Calculated properties

[DFT (PBEsol)] CaGa in Cmcm, (100) surface, 5.9 Å film: surface energy = 0.8 J/m²